Computed values

- Ta(110)/Sr2TiO4(001) interface: r2SCAN+rVV10 interfacial separation 2.31 Å
- W(110)/LaAlO3(10−10) interface: r2SCAN+rVV10 interfacial separation 1.49 Å
- Ni(001)/YAlO3(001) interface: r2SCAN+rVV10 interfacial separation 1.64 Å
- Mo(110)/Y2SiO5(−111) interface: r2SCAN+rVV10 interfacial separation 1.47 Å
- In(101)/Hf-terminated SrHfO3(101) interface: r2SCAN+rVV10 interfacial separation 2.41 Å
- TiN(001)/KTaO3(110) interface: r2SCAN+rVV10 interfacial separation 2.11 Å
- Ir(001)/Sr-terminated SrZrO3(101) interface: r2SCAN+rVV10 interfacial separation 2.28 Å
- Pt(001)/SrHfO3(001) interface: r2SCAN+rVV10 interfacial separation 1.95 Å
- Ta(110)/polar orthorhombic hafnia-structured ZrO2(110) interface: r2SCAN+rVV10 interfacial separation 1.43 Å
- TiN(001)/CaWO4(001) interface: r2SCAN+rVV10 interfacial separation 2.09 Å
- Sn(100)/β-gallia-structured Al2O3(100) interface: r2SCAN+rVV10 interfacial separation 3.35 Å
- V(110)/Ta2O5(110) interface: r2SCAN+rVV10 interfacial separation 1.09 Å
- Cr(110)/Mg2SiO4(100) interface: r2SCAN+rVV10 interfacial separation 2.11 Å
- W(110) on La-ended La2SiO5(010) (X1 oxyorthosilicate structure): r2SCAN+rVV10 interfacial separation 2.22 Å
- Ir(001) on Pb-ended PbTiO3(100) (tetragonal perovskite structure): r2SCAN+rVV10 interfacial separation 2.39 Å
- Zr(0001)/LiF(110) interface: r2SCAN+rVV10 interfacial separation 2.48 Å
- Rh(001)/Y2Si2O7(110) interface: r2SCAN+rVV10 interfacial separation 2.10 Å
- Ta(110)/polar orthorhombic hafnia-structured HfO2(100) interface: r2SCAN+rVV10 interfacial separation 1.39 Å
- Rh(001)/BeAl2O4(100) interface: r2SCAN+rVV10 interfacial separation 1.79 Å
- Ir(001) on GeO2(110) (rutile structure): r2SCAN+rVV10 interfacial separation 1.78 Å
- W(110)/Nb2O5(110) interface: r2SCAN+rVV10 interfacial separation 1.36 Å
- Ru(0001)/ZnO(11−20) interface: r2SCAN+rVV10 interfacial separation 2.09 Å
- In(101)/polar orthorhombic hafnia-structured ZrO2(100) interface: r2SCAN+rVV10 interfacial separation 2.28 Å
- Ni(001)/CaWO4(001) interface: r2SCAN+rVV10 interfacial separation 1.64 Å